MACE-MPA-0 (machine-learned potential) run on ordered CdSi₀.₅Ge₀.₅O₃ [R-3, rhombohedral] finished: bulk modulus K = 202 GPa
PET-MAD-S 1.6 (machine-learned potential) run on Hf2Zr3N5 [R-3m] finished: bulk modulus K = 212 GPa
MACE-MPA-0 (machine-learned potential) run on Cs4Na3LiSi2O8 [P1] finished: bulk modulus K = 29 GPa
PBEsol run on Cd6Te5S [P31m] finished: bulk modulus K = 44 GPa
PBEsol run on scandium aluminum gallium nitride Sc₄AlGaN₆ [C2/m, monoclinic] finished: bulk modulus K = 217 GPa
Stillinger-Weber (force field) run on Zn₆SeSTe₄ [C2, monoclinic] finished: bulk modulus K = 74 GPa
PBE run on Al₃PAs₂ [I-4m2, tetragonal] finished: bulk modulus K = 72 GPa
SevenNet-l3i5 (machine-learned potential) run on YScGa4N6 [Cm] finished: bulk modulus K = 150 GPa
PBEsol run on PdSeS [Pca2₁, orthorhombic] finished: bulk modulus K = 46 GPa
PET-OMAD-S (machine-learned potential) run on HfZr3N4 [Pm-3m] finished: bulk modulus K = 249 GPa
MACE-MPA-0 (machine-learned potential) run on ordered Hf₀.₅Ti₀.₅WO₄ [P1, triclinic] finished: bulk modulus K = 173 GPa
PET-OMAD-S (machine-learned potential) run on Hf₄AgZnAl₂Ga₄ [P-1, triclinic] finished: bulk modulus K = 119 GPa
PET-OMat-S (machine-learned potential) run on IrNi2Au [Pmmm] finished: bulk modulus K = 192 GPa
LDA run on beta-lanthanum metal finished: bulk modulus K = 30 GPa; vs experiment: bulk modulus 24.8 GPa (fcc)
PET-OMat-S (machine-learned potential) run on gallium monoarsenide finished: bulk modulus K = 59 GPa; vs experiment: bulk modulus 75.3 GPa (298 K, adiabatic)
PET-OMat-S (machine-learned potential) run on EuSrAsI [R3m, rhombohedral] finished: bulk modulus K = 26 GPa
PBE run on In2GaAlSb4 [P-42m] finished: bulk modulus K = 42 GPa
SevenNet-l3i5 (machine-learned potential) run on ordered Ta₀.₅Nb₀.₅MoIr₂Si₂ [Pm, monoclinic] finished: bulk modulus K = 225 GPa
PET-MAD-S 1.6 (machine-learned potential) run on yttrium scandium indium nitride Y₂Sc₂InN₅ [R3m, rhombohedral] finished: bulk modulus K = 169 GPa
PET-OMat-S (machine-learned potential) run on Zr₂V₃Zn intermetallic [R-3m, rhombohedral] finished: bulk modulus K = 116 GPa
PET-MAD-S 1.6+D3(BJ) (machine-learned potential) run on ordered SnS₀.₅Se₁.₅ [C2/m, monoclinic] finished: bulk modulus K = 36 GPa
MACE-MPA-0 (machine-learned potential) run on yttrium scandium indium phosphide YSc₃In₂P₆ [C2/m, monoclinic] finished: bulk modulus K = 87 GPa
PET-OMat-S (machine-learned potential) run on Mg₆SeSTe₄ [Cm, monoclinic] finished: bulk modulus K = 51 GPa
PBEsol run on ordered PbTe₀.₅S₀.₅ [P4/mmm, tetragonal] finished: bulk modulus K = 49 GPa
SevenNet-l3i5 (machine-learned potential) run on hafnium zirconium tin oxide HfZr₂SnO₈ [P-1, triclinic] finished: bulk modulus K = 196 GPa
PET-OMat-S+D3(BJ) (machine-learned potential) run on In2SeS [P3m1] finished: bulk modulus K = 30 GPa
MACE-MPA-0 (machine-learned potential) run on ordered Cd₀.₂₅Mg₀.₂₅Hg₀.₅S₀.₂₅Te₀.₇₅ [Pm, monoclinic] finished: bulk modulus K = 37 GPa
PET-OMAD-S (machine-learned potential) run on Y₆GaC₂Pb [P4/mmm, tetragonal] finished: bulk modulus K = 78 GPa
SevenNet-0 (machine-learned potential) run on BiSbSn₂O₇ [Imma, orthorhombic] finished: bulk modulus K = 155 GPa
PET-OMAD-S (machine-learned potential) run on Hf₄AgZnAlGa₅ [P-1, triclinic] finished: bulk modulus K = 119 GPa
SevenNet-0 (machine-learned potential) run on Pb4SnSe4Te [R3m] finished: bulk modulus K = 40 GPa
PET-OMAD-S (machine-learned potential) run on Te₃Se [Im-3m, cubic] finished: bulk modulus K = 55 GPa